First-principles data

LN-type TiZnO$_3$ by DFT (r2SCAN) → volume 10.3 Å³ per atom
SrGeOSe2 [P212121], La substituting for Sr, 1 in 8 by r2SCAN+D3(BJ) → computed widest gap near the Fermi level 1.560 eV, computed gap between filled and empty levels 0.491 eV [experiment: undoped SrGeOSe2 (orthorhombic, P212121): band gap = 3.16 eV]
rhombohedral AgScTe$_2$ [R3m, No. 160], neutral Ag on the Te site (4-fold site), supercell size: 28 atoms, reference: pure elements by AM05 (remark: doubtful: it includes the strain energy of another functional's geometry) → defect formation energy 3.25 eV
In2AlGaS4 [C2] by DFT-PBEsol → mean distance from Al to its 4 nearest neighbours 2.277 Å
rhombohedral Al$_4$CuTi$_2$ (11$\bar{2}$0) [R3m, No. 160], d$_{slab}$ = 4.2 Å by PET-MAD-S 1.6 (machine-learned potential) (remark: doubtful: the cells may differ in a second way, such as a distortion that only some of them made, so their differences needn't come from the stated change) → surface energy 1.45 J/m²
monoclinic Pd$_{25}$Zn$_2$Ta$_9$ [C2, No. 5], well-separated dopants by rev-vdW-DF2 (remark: doubtful: it includes the strain energy of another functional's geometry) → interaction energy of the pair (negative for attraction) 0.426 eV
tetragonal In$_5$RuLa [P4/mmm, No. 123], neutral vacancy on the In sublattice (12-fold site), cell size N$_{atoms}$ = 28 by DFT (r2SCAN) → density of states within about 0.4 eV of the Fermi level 0.547 states/eV per atom
trigonal RhNaS$_2$ (10$\bar{1}$0) [P$\bar{3}$m1, No. 164], d$_{slab}$ = 9.3 Å by DFT-PBEsol → computed band gap 0.00 eV